[r2SCAN with HSE06 band edges] Ge5Si11 [P1], In on Ge's site, site 1a at 0.49 0.43 0.69, in the growth that favours it most: formation energy in the 0 charge state with the Fermi level at the valence band maximum = 1.39 eV, formation energy in the -1 charge state with the Fermi level at the valence band maximum = 1.42 eV